Calculated properties

compound	system	functional	remark	mean differential reaction energy over the coverage step from 3.6 per nm² to this coverage [eV]
rearranged form of amorphous Al2O3 with OH, after adsorbing 5.4 HF per nm²	reaction HF(g) → HF(surface, split or whole), 1.11 nm² cell	RPBE//r2SCAN+rVV10	not checked against measurements; a rebuilt layer, which a real surface needn't reach; one patch of a glass that a learned potential made	-0.13